Calculated properties

| crystal | case | functional | remark | result |
|---|---|---|---|---|
| silicon (100)-(2×1) with a single hydrogen on each dimer atom | etch step (*Si)2SiF2 + HF(g) + NH3(g) → (*Si)SiF3 + *SiH + NH3(g) (HF breaking the Si-Si back bond, with NH3 as the proton's relay; once the site has reacted with 1 HF), in-plane supercell area: 1.18 nm2 | RPBE//r²SCAN+rVV10 | r2SCAN+rVV10 missed its lab check on barriers | activation energy from the adsorbed state 0.81 eV; transition state energy with respect to the separated reactants 0.52 eV; reverse barrier from the adsorbed products 1.16 eV |
| low-cristobalite SiO₂(101) with 4.9 single silanol groups per square nanometre | reaction O-Sn(NMe2)3* → O-SnH(NMe2)2* + MeN=CH2 (β-hydride elimination; following O-H* + Sn(NMe2)4 → O-Sn(NMe2)3* + HNMe2; the grafted Sn is bonded to one O of the surface), 1.63 nm² simulation cell | HSE06-D3(BJ)//r²SCAN+rVV10 | not checked against measurements | activation barrier 2.40 eV |